CaO in P6_3/mmc, (0001) facet, 9.5-Å-thick slab by DFT-r2SCAN → surface energy 0.70 J/m² [measured: CaO (Fm-3m): mean surface energy 1.31 J/m² (298 K, surface enthalpy)]
ordered CdSe0.75Te0.25 in R3m, (11-20) facet, 8.7-Å-thick slab by DFT-HSE06 → surface energy 0.26 J/m²
Al4Np in Imma, (100) facet, 4.4-Å-thick slab by DFT-PBEsol (remark: not the ground state) → surface energy 1.46 J/m²
Y2Se3 in R-3c, (10-11) surface, 11.7 Å film by r2SCAN+rVV10 (remark: doubtful: it includes the strain energy of another functional's geometry) → surface energy 0.99 J/m²
La2Ni2Ga in C2/c, (100) surface, 13.6 Å film by PET-OMat-S (machine-learned potential) → surface energy 0.75 J/m²
Ti5In in P-62m, (10-10) surface, 17.5 Å film by DFT-PBEsol → surface energy 2.27 J/m²
WTa10 in C2/m, (100) facet, 17.5-Å-thick slab by HSE12s (remark: doubtful: it includes the strain energy of another functional's geometry) → surface energy 2.93 J/m²
WRaF6 in R-3m, (11-20) facet, 11.4-Å-thick slab by DFT-PBEsol → surface energy 0.19 J/m²